{"formula": "SnGe₂S₃Se₃", "sg": "P31m", "xc": "PBE+D3(BJ)", "ΔEf [eV per atom]": -0.29}
{"formula": "Hf₂TiCN₂", "sg": "I4/mmm", "case": "neutral C vacancy defect (Vac_C), periodic cell with 30 atoms", "xc": "PBE", "density of electronic states g(E) within roughly 0.4 eV on either side of the Fermi level [states/eV per atom]": 0.309}
{"formula": "Sb₂Se₃", "sg": "Pnma", "case": "free-standing 2D crystal, 4-layer-thick film", "xc": "r2SCAN", "electron affinity χ [eV]": 4.20, "observed": "Sb2Se3 (Pnma): electron affinity = 4.15 eV"}
{"formula": "cubic Sc₃In(111) surface", "case": "5.2 Å thick film", "xc": "LDA", "vacuum work function [eV]": 3.98}